First-principles data

Calculations on the (31-42) surface of Ti6VO12 (space group R-3) with DFT-r2SCAN yield an E_vac − EF of 3.91 eV.
With DFT-r2SCAN, we obtain for hexagonal ScHf₃ (202̄1) (space group P6₃/mmc) an E_vac − EF of 3.70 eV.